optB88-vdW//rev-vdW-DF2 run on the reaction SiH2Cl2* → SiHCl2* + H* on Si-terminated tetragonal WSi2(112) precovered with 18.5 W per nm², 1.24 nm² cell (remark: the same calculation in rev-vdW-DF2 missed its lab check on clean surfaces' barriers; the layer is metastable; only an estimate, as no saddle converged; a reactant or product has no intact minimum; it binds differently on the clean surface; further bonds break past the saddle) finished: change in transition-state energy from the clean surface, with both energies relative to the gas = -3.52 eV